Computed values

formula  case  theory  remark  result
a-In-Ga-O (cation ratio In:Ga = 1:2)  O atom (bonded to 1 In and 2 Ga; 3.98 Å from the defect) at an O vacancy holding one H (charge -1; as H on metal; the missing O was bonded to 2 In and 2 Ga; nearest metals In at 1.8 Å, Ga at 2.0 Å, In at 2.1 Å, Ga at 2.5 Å and Ga at 3.7 Å)  r2SCAN meta-GGA  such values missed their lab check; a learned potential made the glass; metals trap two of the electrons, and in HSE06 such forms are almost never as stable as charge +1  quadrupole coupling C_Q of ¹⁷O 5.13 MHz; field-gradient asymmetry η 0.57
amorphous In-Ga-Zn oxide (In:Ga:Zn = 2:1:1)  In atom (bonded to 5 O at 2.05 to 2.36 Å), defect-free, quenched sample 8  r2SCAN meta-GGA  such values missed their lab check, which had only other elements; a learned potential made the glass  quadrupole coupling C_Q of ¹¹⁵In 185 MHz; field-gradient asymmetry η 0.56